Q: What does r2SCAN give for Al₄ZrLa (F4̄3m)?
A: The mean Bader basin volume V_Bader of La is 22.2 Å³, the mean Bader basin volume V_Bader of Zr is 18.8 Å³ and the mean Bader basin volume V_Bader of Al is 19.9 Å³.

Q: What does r2SCAN give for Pd₂NiMg₂Sc₅ (P4/mbm)?
A: The mean Bader basin volume V_Bader of Sc is 13.8 Å³, the mean Bader basin volume V_Bader of Mg is 16.3 Å³, the mean Bader basin volume V_Bader of Ni is 31.3 Å³ and the mean Bader basin volume V_Bader of Pd is 35.3 Å³.

Q: What does r2SCAN give for IrHf (P2₁/m)?
A: The theoretical E_gap is 0.0 eV.

Task: estimate the r2SCAN result for AgRhCa₂ (P4/mmm).
Answer: heat of formation -0.3 eV/atom

Task: estimate the r2SCAN result for Al₆GaCu (P4/mmm).
Answer: unscreened Drude plasma frequency ħω_p 10.26 eV, lowest bare plasma energy over all polarisations 9.92 eV, lowest plasmon energy 15.53 eV, localised surface plasmon Q factor (−ε_1/ε_2) for 633 nm light 1.1, solar absorptance at zero transmittance 12 % and daylight transmission at 10 nm thickness 9 %

Task: estimate the r2SCAN result for RuTc (P6̄m2).
Answer: Ru quadrupolar coupling constant C_Q (absolute value) 26.3 MHz and highest-frequency Ru NQR line 7.89 MHz

Task: estimate the r2SCAN result for ZrRh₂Ba₃O₉ (P6₃/mmc).
Answer: Curie temperature 134 K, T_ord (mean field) 609 K, T_CW 609 K and width of the magnon spectrum 613 meV

Task: estimate the r2SCAN result for BiPtPd (C2/m).
Answer: unscreened Drude plasma frequency ħω_p 4.83 eV, lowest bare plasma energy over all polarisations 3.97 eV, lowest plasmon energy 11.35 eV, localised surface plasmon Q factor (−ε_1/ε_2) for 633 nm light 0.42, solar absorptance at zero transmittance 36 % and daylight transmission at 10 nm thickness 25 %

Task: estimate the r2SCAN result for Y2CuSn (P21/m).
Answer: free-carrier plasma frequency 2.21 eV, r.m.s. Fermi speed 3.24 ×10⁵ m/s, figure of merit ρ_0λ 35.2 ×10⁻¹⁶ Ω m², lowest free-carrier plasma energy 1.97 eV, largest intraband plasma frequency 2.37 eV and ρ_0λ along the best axis 29.4 ×10⁻¹⁶ Ω m²

Q: What does r2SCAN give for Suzuki-type Li6MgCl8 (Fm-3m)?
A: The CBM effective mass is 0.44 m₀.

Q: What does r2SCAN+rVV10 give for MgIn₂S₄ (magnesium indium sulfide) (I4̄2m)?
A: The bandgap pressure coefficient α_P is 38.2 meV/GPa, the theoretical derivative of the band gap with respect to ln V is -1.40 eV, the theoretical volume deformation potential of the minimum direct band gap is -1.40 eV and the bulk modulus is 36.7 GPa.

Task: estimate the r2SCAN+rVV10 result for C₆H₁₈Cl₃InO₃S₃ (P1̄).
Answer: m* of holes at 3° from the a-axis 2.4 m₀, m_h* (16° from c*) 40 m₀ and effective mass of holes at 25° to the ac-plane normal 42 m₀

Q: What does r2SCAN shifted to the HSE06 gap give for InTlGeF₆ (P3m1)?
A: The E_onset (direct absorption, α = 1/μm) is 4.77 eV, the theoretical energy difference ΔE (absorption onset minus band gap) is 0.11 eV, the E_onset (direct absorption, α = 10/μm) is 5.12 eV, the direct absorption coefficient at 589 nm is 0.00 per μm and the η_max of an ideal 0.5 μm thick solar cell (direct transitions only) is 0.0 %.

Task: estimate the r2SCAN result for Cm(CN₂)F (Cmcm).
Answer: atomic volume 12 Å^3/atom

Q: What does r2SCAN give for Zn₂YbLa (Fm3̄m)?
A: The ε″ (interband, 3 eV) is 6.5 and the ε″ (interband, 5 eV) is 6.0.

Task: estimate the r2SCAN result for NbTiC (R3̄m).
Answer: small-sphere absorption in water over the 400–700 nm range 15 μm²/μm³ and small-sphere absorption in water over the 700–1350 nm range 5.5 μm²/μm³

Q: What does r2SCAN give for In₅AgS₈ (F4̄3m)?
A: The shear modulus μ is 22.3 GPa, the E is 60.6 GPa, the Poisson coefficient is 0.36, the D_calc is 4.84 g/cm3, the bulk modulus is 72.6 GPa and the universal anisotropy index (5G_V/G_R + K_V/K_R − 6) is 1.8.
In experiments on In5AgS8 (spinel, Fd-3m), the density is 4.85 g/cm³ (directly measured, not X-ray).

Q: What does HSE06 give for CoCsS₂ (C2/m)?
A: The theoretical direct gap E_g^dir is 2.06 eV.

Task: estimate the r2SCAN+U result for HfMn₂F₈ (C2/m).
Answer: stiffness matrix element C44 21.6 GPa, stiffness matrix element C55 15.5 GPa, stiffness matrix element C66 13.8 GPa, stiffness matrix element C15 -34.4 GPa, stiffness matrix element C25 -15.0 GPa and stiffness matrix element C35 -18.4 GPa

Task: estimate the r2SCAN result for GaRh₃Y₄ (Pmm2).
Answer: unscreened Drude plasma frequency ħω_p 2.56 eV, lowest bare plasma energy over all polarisations 1.84 eV, lowest plasmon energy 12.58 eV, localised surface plasmon Q factor (−ε_1/ε_2) for 633 nm light 0.24, solar absorptance at zero transmittance 40 % and daylight transmission at 10 nm thickness 26 %

Q: What does r2SCAN give for Na2Er2HfS6 (C2/m)?
A: The atomic volume is 23 Å^3/atom.

Q: What does r2SCAN give for K₃EuSi₃O₁₀H₂ (Pnma)?
A: The m*_h,∥c is 7.4 m₀ and the m_h* (∥ a) is 8.9 m₀.

Task: estimate the r2SCAN result for Ga₈Ir₃Lu₃ (Immm).
Answer: ε″ (interband, 3 eV) 18 and ε″ (interband, 5 eV) 9.5

Q: What does r2SCAN give for SnMo₅V₆ (Immm)?
A: The hyperbolic bandwidth is 0.00 eV and the mean interband ε″ (800–2500 nm) is 65.